First-principles data

Crystal & System & Functional & Remark & ¹⁷O quadrupolar coupling constant C_Q [MHz] & Asymmetry η$_Q$ of the quadrupole coupling tensor \\
\hline
amorphous InGaZnO4 of low density (4.75 g/cm³) & O atom (bonded to 2 In and 1 Ga; 2.96 Å from the defect) at an O vacancy holding one H (charge -1; as H on metal; the missing O was bonded to 2 In and 1 Zn; nearest metals Zn at 1.8 Å, In at 2.3 Å, In at 2.3 Å, Ga at 3.2 Å and Ga at 3.7 Å) & r2SCAN & such values missed their lab check; a learned potential made the glass; metals trap two of the electrons, and in HSE06 such forms are almost never as stable as charge +1; the sign means little, as η is near 1 & 5.36 & 0.92 \\
amorphous Ga-Zn-O with Ga:Zn = 1:2 & O atom (bonded to 1 Ga and 2 Zn; 2.95 Å from the defect) at interstitial H (charge +1; as a hydroxyl; nearest metals Zn at 2.3 Å, Ga at 2.4 Å, Ga at 2.8 Å, Zn at 3.0 Å and Zn at 3.1 Å) & r2SCAN & such values missed their lab check; a learned potential made the glass; includes a lasting rearrangement of the glass & 4.67 & 0.12 \\